| compound | case | method | remark | potential step (top vacuum minus bottom vacuum) [mV] | 2D polarization Pz (+z upward, normal to the layers) [pC/m] |
|---|---|---|---|---|---|
| 2L-WSe2 on 1L-MoSe2 (AbA CaC AbA stacking) | sites labeled bottom to top, uppercase for anions and lowercase for cations, strained to the same lattice parameter | HSE06-D3(BJ) on r2SCAN+rVV10 geometries | not checked against measurements | 29.6 | 0.262 |